First-principles data

Q: What does transition-state theory on rev-vdW-DF2//r2SCAN+rVV10 give for the reaction Si(nPr)Cl3 → Si(nPr)Cl2* + Cl* (Si(nPr)Cl3 = trichloro(propyl)silane) on amorphous Al2O3 with 7.2 OH per nm² (1.11 nm² cell, gas at 10 Pa) (remark: this method missed its lab check on sticking probabilities; includes a surface proton's move; one patch of a glass that a learned potential made; the product can fall back, so it assumes a further step that takes 1 s; the slab has a lower form; with estimated vibrations)?
A: The log10 of the net turnover frequency in s⁻¹ at 150 °C, neglecting competing reactions is -11.9, the log10 of the net turnover frequency in s⁻¹ at 250 °C, neglecting competing reactions is -12.5, the log10 of the net turnover frequency in s⁻¹ at 350 °C, neglecting competing reactions is -13.0 and the log10 of the net turnover frequency in s⁻¹ at 450 °C, neglecting competing reactions is -13.3.

Task: estimate the r2SCAN on PBEsol geometries result for interstitial N at the 1/2⟨110⟩ edge dislocation in Ir in Fm-3m (Burgers vector 1/2⟨110⟩, line along ⟨112⟩, glide plane (111), one defect per 9.4 Å of line) (remark: this method missed its lab check in other metals; the core shifts or is rebuilt, so it depends on the defects' spacing).
Answer: defect–dislocation binding energy, positive for attraction 2.43 eV

Task: estimate the r2SCAN+rVV10 result for the 5-cation-layer brookite TiO2(100) slab in vacuum (orientation given in the axes of a 9.2 × 5.4 × 5.1 Å cell, both faces clean) (remark: not checked against measurements; the k-mesh can miss a band edge).
Answer: ionisation energy I measured to the upper of the slab's two vacuum levels 8.21 eV, IP (surface with the lower vacuum level) 8.05 eV, electron affinity of the surface with the higher vacuum level 5.52 eV, lower-vacuum-level-side electron affinity 5.36 eV and calculated band gap (counting any surface states) 2.69 eV

Task: estimate the scalar-relativistic MP2 result for an isolated pair of neutral Ti and In atoms (lowest electronic state found, head-on collision, by centre-of-mass energy) (remark: not checked against measurements).
Answer: closest-approach distance at 1 eV 2.157 Å, closest-approach distance at 3 eV 1.970 Å, closest-approach distance at 10 eV 1.701 Å, closest-approach distance at 30 eV 1.407 Å, closest-approach distance at 100 eV 1.099 Å and closest-approach distance at 300 eV 0.836 Å

Task: estimate the DD-r2SCAN result for a vacancy of N next to interstitial H in wurtzite GaN in P63mc (in its lowest form at each charge) (remark: not checked against measurements).
Answer: P_min (q = 0), lowest principal value of the elastic dipole tensor P_ij (P > 0 for expansion) -3.4 eV, intermediate eigenvalue of the elastic dipole tensor in charge state 0 (positive for lattice expansion) 0.1 eV and elastic dipole tensor, max. principal value (q = 0, > 0 for expansion) 10.2 eV

Task: estimate the r2SCAN + a wind-force scattering model result for the vacancy-mediated Al self-diffusion jump in LiAl in Fd-3m, no. 227 (2.75 Å hop along (-0.25, 0.25, 0.25) in fractional coordinates) (remark: this method missed its lab check; may be far off, as the crystal has few carriers).
Answer: electromigration wind-force coefficient K, Z*_wind × ρ, with j parallel to the jump vector (negative = force in the direction of electron flow) -293 μΩ cm

Q: What does r2SCAN-D4/SMD//B3LYP-D4 give for the oxidation of the In–Sb bond in the InSb cluster model In(OH)2(H2O)-SbH2 by Br2 in aqueous solution (3 further explicit waters, etchant at 1 mol/L) (remark: this method missed its lab check; includes the metal's uptake of water; the metal may hold too few waters)?
A: The G_rel of the reactant complex (RC) at 25 °C, with the infinitely separated reactants set to zero is -23.3 kJ/mol and the G_rel of the product complex (25 °C, reference: infinitely separated reactants) is -273.1 kJ/mol.

Q: What does HSE06-D3(BJ)//r2SCAN+rVV10 give for the etch step (*O)3Si(CH3) + H2O(g) → (*O)3Si(OH) + CH4(g) (H2O replacing CH3) on α-cristobalite SiO2(101) with 4.9 Si-CH3 per nm² (1.63 nm² supercell)?
A: The calculated electronic band gap of the thin slab prior to the step, with surface states included is 7.36 eV, the HOMO level of the slab before the etch step (E_vac = 0) is -8.14 eV, the LUMO level of the slab before the etch step (E_vac = 0) is -0.78 eV, the calculated E_g of the thin slab at the TS, surface states included is 6.66 eV, the calculated electronic band gap of the thin slab model at the end of the step, including surface states, with any evolved gas removed is 7.32 eV and the highest occupied orbital energy ε_HOMO of the slab relative to E_vac (post-step, any volatile product removed) is -8.16 eV.

Q: What does LAK on r2SCAN geometries give for InGaZnO4 (R3m) with W on 11.1% of the In sites (1.4×10²¹ cm⁻³) (crystal with Ga and Zn in separate layers, periodic array of neutral dopants, at the undoped r2SCAN lattice, site symmetry m, no spin-orbit coupling) (remark: not checked against measurements; dopant states pin the Fermi level, so the carrier count is an estimate)?
A: The total moment μ_tot per dopant is 2.71 Bohr magnetons, the magnetisation projected onto the W atom is 2.09 Bohr magnetons and the local magnetic moment on the neighbors of W is 0.03 Bohr magnetons.

Q: What does LAK on r2SCAN geometries give for an O atom (bonded to 2 In and 2 Zn at 1.95 to 2.32 Å) in amorphous In-Zn-O with In:Zn = 2:1 (pristine, quenched model 1) (remark: such values missed their lab check; a learned potential made the glass; the sign means little, as η is near 1)?
A: The ¹⁷O NMR quadrupolar coupling parameter C_Q is 1.67 MHz.

Task: estimate the DFT-PBEsol result for the band of the bend of OH bonded to two Hf (the higher in wavenumber of 2 such; 2 modes per cell) at the reacting site before the step O-H* + HfCl4 → O-HfCl3* + HCl on hydroxylated (-111) surface of monoclinic HfO2 with 2.3 terminal OH/nm² and 2.3 bridging OH/nm² (1.3 nm² supercell) (remark: not checked against measurements; rough, from few k-points).
Answer: IR intensity per cell summed over both in-plane directions 200 km/mol

Q: What does rev-vdW-DF2 give for Br substituting for one Rh atom at a depth of 1.2 Å in Rh(110) (Br moves off-site on relaxation)?
A: The z(Br) − z(top atoms of clean surface) is 1.18 Å, the off-site relaxation distance of bromine is 2.38 Å, the Br–Rh nearest-neighbour distance is 2.61 Å, the Bader charge on Br is -0.28 e and the maximum displacement of the host atoms is 0.04 Å.

Task: estimate the binary-encounter-Bethe (BEB) theory on Hartree-Fock orbitals with an ωB97M-V threshold result for gaseous 1,3-C4F6 (name: hexafluoro-1,3-butadiene) (remark: not checked against measurements; its ionization threshold is unsure).
Answer: E(σ_max) for electron-impact ionization 116 eV

Q: What does PBEsol ΔSCF on r2SCAN+rVV10 geometries give for a surface Co atom (bonded to 9 Co, and to Cl of the adsorbate; 0.1 Å above the adsorbate-free surface's top heavy atom; one of 6 alike) beside reacted Cl2 (split into 2 × Cl (on Co)) on bare Co(0001) (coverage 1.19 per nm²) (remark: other products may be lower; about the mean of a spin-split line)?
A: The ΔBE(Co 2p3/2) vs. the substrate peak is -0.21 eV.

Q: What does HSE06 ΔSCF on r2SCAN+rVV10 geometries give for an O atom (in ClMoO2; bonded to Mo, and to Si of the surface) of the adsorbed product of the step MoO2Cl2 → MoO2Cl* + Cl* on clean Si(100)-p(2×2) with buckled dimers (surface coverage 0.85 nm⁻²) (remark: not checked against measurements; the product may have lower forms; less sure, as electrons probably drifted into a level that the hole pulls down)?
A: The ΔE_B(O 1s) relative to Mo-bonded O in MoO2Cl2 gas is -2.67 eV.

Q: What does rev-vdW-DF2 give for dissociation of surface-bound cyclo[CH2CH2CH2CH2CH2] into cyclo[CH2CH2CH2CH2CH]* and H* on Mo3Si(110) terminated by Si (remark: this method missed its lab check; the barrier may be too low, as DFT didn't follow the whole path)?
A: The energy barrier for the surface reaction from the adsorbed initial state is 1.06 eV and the apparent activation energy relative to the gas-phase reactant is 0.58 eV.

Q: What does TASK on r2SCAN+rVV10 geometries give for 2H-MoSe2 (P63/mmc) with V on 2% of the Mo sites (3.2×10²⁰ cm⁻³) (bulk layered crystal, periodic array of neutral dopants, at the undoped r2SCAN+rVV10 lattice, no spin-orbit coupling) (remark: the same calculation in HSE06 missed its lab check)?
A: The calculated E_g(charged) − E_g(neutral) for the undoped host with as many holes in jellium is 0.003 eV, the optical mass of the pristine host at the same hole density with compensating jellium is 0.911 m0 and the unscreened ħω_p (undoped host, same hole concentration in jellium) is 0.699 eV.

Task: estimate the PBE0-D3(BJ)//ωB97X-D3(BJ) result for the gas-phase ion-pair formation e⁻ + pyrazine → C4H3N2⁺ (SMILES [c]1cnccn1) + H⁻ + e⁻ (remark: not checked against measurements).
Answer: thermodynamic threshold (T = 0 K) 11.92 eV

Task: estimate the DFT-PBEsol result for polar orthorhombic (Pca21) HfO2 with La on 18.8% of the cation sites and compensating vacancies on 4.69% of the O sites (at zero stress, single quasirandom Hf26La6O61 supercell without domain walls, tensor axes: 1 long axis, 3 along P (P = 0 in fluorite)) (remark: not checked against measurements; the polar phase is strongly distorted).
Answer: stress-form piezoelectric constant (e33) -0.80 C m⁻², stress-form piezoelectric constant (e31) -0.90 C m⁻², stress-form piezoelectric constant (e32) -0.62 C m⁻², stress-form piezoelectric constant (e15) 0.05 C m⁻² and stress-form piezoelectric constant (e24) 0.39 C m⁻²

Task: estimate the RPBE on rescaled r2SCAN geometries result for a free-standing 0.83 nm diameter [100] nanowire of TiN in Fm-3m (24 atoms per repeat, as Ti12N12) (remark: this method missed its lab check on elements' work functions).
Answer: work function Φ 2.64 eV

Q: What does LC-ωPBE-D3(BJ)/SMD//B3LYP-D4 give for the aqueous cleavage of the Si-Ge bond of Si(GeH3)2F-GeH3 (a cluster model of SiGe) by HF2⁻ (3 further explicit waters, etchant at 1 mol/L, associative path) (remark: this method missed its lab check; no saddle was found, so a constrained structure stands in for it)?
A: The ΔG_TS1 relative to the sum of the isolated reactants (Si–F bond making, T = 25 °C) is 41.2 kJ/mol, the ΔG_TS2 relative to the free reactants (Si-Ge breaking, T = 25 °C) is 87.1 kJ/mol and the ΔG(separated reactants → TS3, 25 °C) for Si–F formation coupled with 2 H transfers is 76.9 kJ/mol.

Q: What does ωB97M-V//ωB97X-D3(BJ) give for the breakup of the free negative ion NbFCl3⁻ into NbFCl2 and Cl⁻ fragments (remark: not checked against measurements)?
A: The 0 K dissociation energy is 2.82 eV.

Q: What does RPBE//rev-vdW-DF2 give for the reaction SiH3Cl* → SiH3* + Cl* on Si-terminated ZrSi2(021) (axes c < a < b) (remark: not checked against measurements)?
A: The reaction energy at infinite separation of the adsorbed species is -1.26 eV.

Task: estimate the scalar-relativistic MP2 result for an isolated pair of neutral Rb and Hg atoms (lowest electronic state found, relative to the separate atoms) (remark: not checked against measurements).
Answer: two-body interaction energy at 1.1 Å separation 167.9 eV, two-body interaction energy at 1.2 Å separation 110.8 eV, two-body interaction energy at 1.3 Å separation 74.55 eV, two-body interaction energy at 1.4 Å separation 50.99 eV, two-body interaction energy at 1.5 Å separation 35.41 eV and two-body interaction energy at 1.6 Å separation 24.96 eV

Q: What does r2SCAN+rVV10 give for w-GaN:B with B at 16.7% of cation sites ((0001) film, equibiaxial strain -1%, one SQS realization, cell contents Ga40B8N48) (remark: this method missed its lab check)?
A: The high-frequency dielectric constant perpendicular to the c axis is 5.28 and the extraordinary component of the high-frequency dielectric tensor, E ∥ c is 5.62.

Q: What does transition-state theory on r2SCAN+rVV10 give for an individual W ad-atom on W(110) whose topmost layer has one in four atoms replaced by Zn (remark: not checked against measurements; the added element's arrangement is assumed)?
A: The jump rate per path along the easiest diffusion direction at 25 °C is 1.2e-19 s⁻¹, the jump rate per path along the easiest diffusion direction at 100 °C is 2.3e-13 s⁻¹, the jump rate per path along the easiest diffusion direction at 250 °C is 3.4e-06 s⁻¹ and the jump rate per path along the easiest diffusion direction at 400 °C is 0.032 s⁻¹.

Task: estimate the optB88-vdW//r2SCAN+rVV10 result for the reaction [C6H6N]* + Ru(tmm)(CO)3 → [C6H6N]Ru(tmm)(CO)2* + CO (Ru(tmm)(CO)3 = tricarbonyl(trimethylenemethane)ruthenium) at a full inhibitor layer of aniline (bound by aniline + OH* → C6H6N* + H2O; 2.3 per nm²) on hydroxylated m-ZrO2(-111) slab carrying 4.5 bridging OH per nm² (1.33 nm² surface unit cell) (remark: not checked against measurements; the separated products may be too high).
Answer: reaction energy to the fully separated products, referenced to the separated reactants 0.73 eV

Q: What does r2SCAN+rVV10 give for polar orthorhombic (Pca21) HfO2 with Al on 6.25% of the cation sites and compensating vacancies on 1.56% of the O sites ((111) thin film, in-plane biaxial strain 0%, one Hf30Al2O63 quasirandom supercell, homogeneous ferroelectric switching with the path passing through the tetragonal polymorph) (remark: not checked against measurements; the tetragonal structure is distorted)?
A: The polarization switching barrier is 55.9 meV per formula unit, the energy of the switched state referenced to the as-built state, dopants staying on the same sites is 38.0 meV per formula unit, the switched charge density along c divided by two (P_s) is 44.3 μC/cm2 and the P_s (⊥ film plane) is 25.8 μC/cm2.

Q: What does ωB97M-V/SMD//B3LYP-D4 give for the fourth transition state in the aqueous cleavage of the Si-N bond of Si(NH2)2F-NHSiH3 (a cluster model of silicon nitride) by water (helped by NH4⁺) (3 further explicit waters, etchant at 1 mol/L, associative path; at this point: H transfer)?
A: The Wiberg bond index of the Si–N bond to the leaving group is 0.79, the central Si atomic charge (IAO) is 1.83 e and the q_IAO(leaving N) is -1.18 e.

Q: What does DFT-r2SCAN give for a Ga vacancy in GaP (most favourable atomic arrangement for each defect charge) (remark: not checked against measurements)?
A: The Ω_rel for q = -3 with E_F at the valence-band maximum is -11.6 Å3, the V_rel (q = -3, E_F = CBM) is -2.4 Å3, the linear strain dependence of the formation energy under in-plane biaxial tension on (001), defect charge -3, Fermi level pinned at the valence band edge is 73 meV/% and the rate of change of formation energy with axial tensile strain, stress applied along [110] only, charge -3, electron chemical potential at the valence band maximum is 36 meV/%.

Q: What does rev-vdW-DF2 give for the reaction Al(CH3CH(CH2)CH3)2* + TiCl4* → Al(CH3CH(CH2)CH3)2Cl* + TiCl3* on Al-terminated γ-TiAl(110) (remark: this method puts whole depositions too far uphill)?
A: The reaction energy at infinite separation of the adsorbed species is 0.32 eV.

Q: What does CCSD(T)//ωB97X-D3(BJ) give for the gas-phase dissociative ionization e⁻ + BH(OiPr) → B(OiPr) + H⁺ + 2 e⁻ (remark: not checked against measurements)?
A: The thermodynamic threshold (T = 0 K) is 15.89 eV.